Formula & Symmetry & System & Method & Remark & Result \\
\hline
Nb₂CSTe & No. 156 & - & rVV10 & - & bulk modulus K 72 GPa \\
wurtz-stannite Cu₂CdSiSe₄ & - & ruthenium substituting for cadmium, substitution level 1/4 & DFT (PBEsol) & - & substitution energy E_sub 2.90 eV \\
Sn2S3Se & C2/m & - & HSE06+D3 & - & calculated min. direct gap 1.979 eV \\
Ba₃OS₂ & No. 164 & neutral vacant barium site (next to 6 S), 24-atom simulation cell & r2SCAN meta-GGA & - & total spin magnetic moment of the cell 2 μB; highest spin moment of any atom 0.166 μB \\
CoAlGe & P4/nmm & - & PET-OMat-S (machine-learned potential) & - & formation energy per atom -0.34 eV/atom \\
Ti5Hf2C2N5 & P-1 & O substituting for N (next to 6 Ti), 1 in 10 & HSE06 hybrid DFT & - & substitution energy E_sub -1.50 eV \\
In₅P₂As₃ & No. 5 & silicon substituting for phosphorus, substitution level 1/6 & PET-MAD-S 1.6 (machine-learned potential) & - & substitution energy E_sub 1.58 eV \\
YSc₅S₆ & No. 12 & - & HSE06 hybrid DFT & doubtful: it includes the strain energy of another functional's geometry & formation energy per atom -2.05 eV/atom \\